Simulation summary

According to r²SCAN, Ge2 Sc1 Se6 V1(111) (Fdd2) has a r2SCAN-calculated energy of nondissociative adsorption of H₂O of -1.05 eV.
According to r²SCAN, Ge1 Ni4 O28 Re4 Te2 Ti1 (P312) has a net spin moment of 0.00 Bohr magnetons per atom.
At the r²SCAN+rVV10 level, Cd1 F7 Pm1 Sr1 (P1̄) shows a V/N of 13.5 Å³ per atom.
At the r²SCAN+rVV10 level, a neutral Cu vacancy in Hf5Pt2Cu3In3Sn2 (Cm) shows a total magnetic moment change ΔM upon vacancy formation of 0.00 μB.